{"formula": "Li3YBi2", "sg": "I-42d", "xc": "HSE06", "calculated minimum vertical gap between the valence and conduction bands [eV]": 1.77}
{"formula": "thallium(I) orthovanadate (Tl3VO4)", "sg": "P6_3mc", "xc": "r2SCAN", "formation enthalpy [eV atom⁻¹]": -1.60}
{"formula": "FeGaN2", "sg": "I-42d", "xc": "r2SCAN", "largest atom-resolved magnetic moment [μB]": 3.38, "magnetic polarization J [T]": 0.00, "energy change from FM to the most stable non-FM ordering [meV per magnetic atom]": -552}
{"formula": "Cs2GeP2", "sg": "Ibam", "xc": "PBE", "volume [Å^3/atom]": 35.6}
{"formula": "sodium trichloride (NaCl3)", "sg": "Pm-3n", "xc": "r2SCAN", "formation enthalpy [eV atom⁻¹]": -0.78}
{"formula": "orthorhombic VIr", "xc": "r2SCAN", "calculated band gap [eV]": 0.00}
{"formula": "Na2LaIO6", "sg": "R-3", "xc": "r2SCAN+rVV10", "rigidity modulus [GPa]": 53, "Young's modulus E [GPa]": 134}
{"formula": "Ca3In", "sg": "Fm-3m", "xc": "the RPA on formation and cohesion (on PBEsol's orbitals)", "remark": "from fcc In", "RPA formation energy [eV atom⁻¹]": -0.18}
{"formula": "FeCo2Be", "sg": "P4/mmm", "xc": "r2SCAN", "rigidity modulus [GPa]": 113, "Young's modulus E [GPa]": 281}
{"formula": "Cs2AuTaSe4", "sg": "Fddd", "xc": "PBE", "net spin moment [μ_B/atom]": 0.00}
{"formula": "NbRh", "sg": "P4/mmm", "xc": "PBE", "rigidity modulus [GPa]": 80.1, "Young's modulus E [GPa]": 215}
{"formula": "Ba4ZrSnO8", "sg": "Cmmm", "xc": "the RPA on the volume (on PBEsol's orbitals)", "volume in the random-phase approximation [Å^3/atom]": 16.60}
{"formula": "Pb2ZnF6", "sg": "Cmce", "xc": "r2SCAN", "volume [Å^3/atom]": 13.7}
{"formula": "BaCd2Sn2", "sg": "I4/mmm", "xc": "the RPA on formation and cohesion (on PBEsol's orbitals)", "cohesive energy E_coh from ACFDT-RPA [eV atom⁻¹]": 2.41}
{"formula": "TmNiSi", "sg": "Pnma", "xc": "PBE", "mass density [g/cm³]": 8.56, "energy relative to competing phases [meV per atom]": -50, "DOS at the Fermi level [per eV per atom]": 0.56}
{"formula": "BaPbLaI7", "sg": "C2/m", "xc": "r2SCAN", "mass density [g/cm³]": 3.32, "energy relative to competing phases [meV per atom]": 78, "E_coh per atom [eV atom⁻¹]": 3.25}
{"formula": "La3UGe8", "sg": "P-4m2", "xc": "PBE", "net spin moment [μ_B/atom]": 0.24}
{"formula": "RbNaV2O6", "sg": "P-4", "xc": "r2SCAN", "bulk modulus K [GPa]": 20}
{"formula": "SrSi6ON8", "sg": "Imm2", "xc": "r2SCAN", "volume [Å^3/atom]": 11.9}
{"formula": "potassium nonachloroditungstate(III) (K3W2Cl9)", "sg": "R32", "xc": "r2SCAN", "calculated minimum vertical gap between the valence and conduction bands [eV]": 2.15}
{"formula": "Mn2TiTaO6", "sg": "R3", "xc": "r2SCAN", "volume [Å^3/atom]": 11.3}
{"formula": "lizardite-1T (Mg3Si2O5(OH)4)", "experimental value": "density = 2.601 g/cm³ (lizardite, 298 K)", "xc": "r2SCAN+rVV10", "mass density [g/cm³]": 2.62, "energy relative to competing phases [meV per atom]": -11, "E_coh per atom [eV atom⁻¹]": 5.24}
{"formula": "Ni2CuIn4Ga", "sg": "R-3m", "case": "no spin", "xc": "r2SCAN", "formation enthalpy [eV atom⁻¹]": -0.18}
{"formula": "Li2NiTiO4", "sg": "I4/mmm", "xc": "r2SCAN+U", "formation enthalpy [eV atom⁻¹]": -2.38}